SnGeSe2 (space group Pm) | r2SCAN+rVV10 | a 9.100 Å | unit cell dimension b 3.970 Å | length of lattice vector c 11.31 Å | density 5.679 g/cm³ | mean NN distance 2.629 Å | angle between the a and c axes of the conventional cell 90.25 degrees
C10H8N6 (space group P21/c), +2.25% shear strain between [100] and [010] | r2SCAN+D3(BJ) (remark: doubtful) | hole effective mass (harmonic mean over directions) 3.254 m_e
Ta4Fe5Ge (space group P4/mmm) | TPSS | net spin moment 0.41 μB per atom
W2Mo2CrN5 (space group P3m1), at 10 GPa | r²SCAN | D(E) averaged from about 0.4 eV below to about 0.4 eV above EF 0.623 states/eV per atom
Sc4PAsBi2 (space group Imma), C2/m order with 62% unlike pairs | PET-MAD-S 1.6 (machine-learned potential) | ΔEf -1.19 eV atom⁻¹
K2In3 (space group I4/mmm) | r²SCAN | calculated direct band gap 0.499 eV
Al4BP5 (space group I-4m2) | SCAN+rVV10 | hole effective mass (harmonic mean over directions) 0.373 m_e
Tl2SiSTe2 (space group I4mm) | GGA-PBEsol | mean atomic volume 30.1 Å³/atom
BaScTe2F (space group P4/mmm) | HSEsol | calculated direct band gap 0.869 eV
MgMnRhPt (space group F-43m) | HSE | calculated band gap 0.00 eV
AuSi2 (space group Pbca), +4.5% shear strain between [100] and [001] | r²SCAN | mean NN distance 2.391 Å | smallest first-neighbour distance of gold 2.467 Å | longest Au–X distance (X = first-shell neighbor) 2.593 Å
CoAu2CuIn (space group P3m1) | r²SCAN (remark: doubtful: it includes the strain energy of another functional's geometry) | ΔEf 0.16 eV atom⁻¹
Sr2Pd3CuBi4 (space group P-4m2), -2.4% uniaxial strain along [100] | r²SCAN | length of lattice vector c 11.26 Å | density 9.165 g/cm³ | mean NN distance 2.898 Å | smallest first-neighbour distance of palladium 2.712 Å | longest Pd–X distance (X = first-shell neighbor) 2.807 Å | mean lateral strain ε_lat 0.940 %
MnCr4Al (space group F-43m) | PET-OMat-S (machine-learned potential) | softest optical mode frequency at q = 0 (negative if unstable) 188.9 cm^-1
YIr2In (space group P63/mmc), +1.5% uniaxial strain along [1-100] | r²SCAN | mean atomic volume 19.9 Å³/atom
SiC2N4 (space group Pn-3m), +1.2% biaxial strain in the (111) plane | G0W0+BSE (remark: doubtful: the result may have an error that comes from the set-up or the analysis) | median optical transition energy 7.630 eV